First-principles data

formula  theory  remark  inverse interfacial capacitance density in the static limit [m²/F]  relaxed-ion EOT penalty [Å]
film of orthorhombic SrZrO3(010) on Al(100)  r2SCAN+rVV10  carriers leaked into the film; it rests on a soft mode; an idealized interface; this method failed its lab check  -1.5  -0.5
film of MgF2(110) on Al(100)  r2SCAN+rVV10  an idealized interface; this method failed its lab check  -2.4  -0.8
film of CaF2(111) on Ni(111)  r2SCAN+rVV10  an idealized interface; this method failed its lab check  -1.6  -0.5
film of hexagonal BN(0001) on Fe(110)  r2SCAN+rVV10  an idealized interface; this method failed its lab check  -4.5  -1.6
film of rhombohedral LaAlO3(10-14) (distorted by relaxation) on Mo(110)  r2SCAN+rVV10  an idealized interface; this method failed its lab check  0.5  0.2
film of MgO(100) on Ni(111)  r2SCAN+rVV10  an idealized interface; this method failed its lab check  -1.5  -0.5
film of Ca(OH)2(0001) on Ir(111)  r2SCAN+rVV10  an idealized interface; this method failed its lab check  -6.4  -2.2
film of LaScO3(100) on body-centered cubic W(110)  r2SCAN+rVV10  an idealized interface; this method failed its lab check  -0.4  -0.1
film of cubic ZrO2(110) (distorted by relaxation) on NiAl(110)  r2SCAN+rVV10  it rests on a soft mode; an idealized interface; this method failed its lab check  1.0  0.4
film of cubic LaAlO3(110) (distorted by relaxation) on Rh(110)  r2SCAN+rVV10  an idealized interface; this method failed its lab check  -0.4  -0.1
film of rhombohedral Al2O3(0001) on NiAl(111), which rearranged  r2SCAN+rVV10  an idealized interface; this method failed its lab check  -2.5  -0.9
film of La2Hf2O7(110) on Au(111)  r2SCAN+rVV10  an idealized interface; this method failed its lab check  3.8  1.3
Pca21 ZrO2(110) on Pm-3m RuAl(110)  r2SCAN+rVV10  an idealized interface; this method failed its lab check  0.4  0.2
I41/amd HfSiO4(110) on P63/mmc Ti(10-10)  r2SCAN+rVV10  an idealized interface; this method failed its lab check  -0.7  -0.3
Fm-3m CaF2(110) on Fm-3m Rh(110)  r2SCAN+rVV10  an idealized interface; this method failed its lab check  0.7  0.2
film of SrF2(110) on Pt(110)  r2SCAN+rVV10  an idealized interface; this method failed its lab check  0.0  0.0